Calculated properties

Within SCAN, TiSiC2 (P6_3mc) ((11-20) in-plane biaxial strain of -0.8%) is found to have a mean electron mass of 0.67 electron masses.
Within DFT (PBEsol), VSiC2 (P3m1) ((0001) in-plane biaxial strain of +1.6%) is found to have a strain normal to the (0001) plane of -1.237 %.
Within DFT-LDA, TiSiO4 (titanium orthosilicate) (P-6m2) (remark: doubtful) is found to have a hole mass (harmonic mean over directions) of 1.667 m_e.
Within DFT-LDA, Na6SbBi (P-6m2) (+1% uniaxial strain parallel to [1-100]) is found to have a volume of 29 Å³ per atom.
Within PBEsol+D3, PbSnAs2 (R3m) (remark: doubtful: it includes the strain energy of another functional's geometry) is found to have an energy of formation of 0.1 eV per atom.
Within PET-MAD-S 1.6 (machine-learned potential), YSc2AlN4 (Cm) is found to have a shear modulus (Hill average) of 111.7 GPa and a Young's modulus (Hill average) of 275.7 GPa.
Within DFT (PBEsol), V3Ga2N (P4_132) is found to have a density of states within about 0.4 eV of the Fermi level of 0.631 states/eV per atom.
Within HSE06 hybrid DFT, ordered In0.5Ga0.5P (P3m1) is found to have a calculated band gap of 1.4 eV. Experimentally, In0.5Ga0.5P (alloy, F-43m) has a band gap of 1.85 eV (direct).
Mg3PCl3 (Pm-3m) was studied in PET-OMat-S (machine-learned potential), where its shear modulus (Hill average) equals 35.85 GPa, its Young's modulus (Hill average) equals 88.13 GPa, its elastic constant C11 equals 104.2 GPa, its elastic constant C12 equals 29.24 GPa, its elastic constant C44 equals 34.80 GPa and its Poisson's ratio (Hill average) equals 0.229.
ordered Sn0.75Si0.25O2 (Immm) (Immm-ordered) was studied in MACE-MPA-0 (machine-learned potential), where its volume equals 11 Å³ per atom.
Within PBEsol+D3, MgCO3 (magnesium carbonate) (Pnma) is found to have a mean electron mass of 1.79 electron masses.
Within DFT (PBE), BaCd2P2 (P-3m1) is found to have a volume of 26 Å³ per atom.